InP [I4/m] (at 0.5 gigapascals) was studied in GGA-PBEsol, where its electronic density of states near the Fermi level (within about 0.2 eV) equals 0.398 states/eV per atom. Ag2CuAl3 [Pm] was studied in LDA, where its V/N equals 15 Å3/atom. Within PET-OMat-S (machine-learned potential), PtNiRu₂O₈ [Immm] is found to have a V/N of 11 Å3/atom. Within GGA-PBEsol, ZrSe [P4/nmm] is found to have a theoretical bandgap of 0.0 eV.